crystal	symmetry	system	theory	remark	result
RuBiO3	R3c	-	rVV10	doubtful	D(E) averaged from about 0.4 eV below to about 0.4 eV above E_F 0.631 states/eV per atom
Ni3CoSi8	Pm-3m	Zn-on-Ni substitution, site fraction 1/6	rSCAN	-	D(E) averaged from about 0.4 eV below to about 0.4 eV above E_F 0.246 states/eV per atom
WC-type TaC	-	-	DFT-LDA	-	D(E) averaged from about 0.4 eV below to about 0.4 eV above E_F 0.719 states/eV per atom
TaNb2C3	I4/mmm	neutral C vacancy (next to 5 Nb and 1 Ta), 30-atom cell	r²SCAN	-	D(E) averaged from about 0.4 eV below to about 0.4 eV above E_F 0.357 states/eV per atom
Si4Ge3C	P-43m	neutral Ge-on-C antisite, 64 atoms per supercell	GGA-PBE	-	D(E) averaged from about 0.4 eV below to about 0.4 eV above E_F 0.087 states/eV per atom
Al2V3TiC2	P3m1	Ge-on-Al substitution (next to 6 Al and 6 V), site fraction 1/8	r2SCAN+SOC	-	D(E) averaged from about 0.4 eV below to about 0.4 eV above E_F 0.510 states/eV per atom
Ru5Si3	Pbam	-	DFT-LDA	-	D(E) averaged from about 0.4 eV below to about 0.4 eV above E_F 0.711 states/eV per atom
Ni3Pt3CoPd	P-4m2	Cu-on-Pt substitution (next to 4 Ni, 4 Pd and 4 Pt), with 16.7% copper	DFT-LDA	-	D(E) averaged from about 0.4 eV below to about 0.4 eV above E_F 1.281 states/eV per atom; spin polarization near the Fermi level -43.73 %; total spin magnetic moment of the cell 9.464 Bohr magnetons; largest on-site spin moment 1.918 Bohr magnetons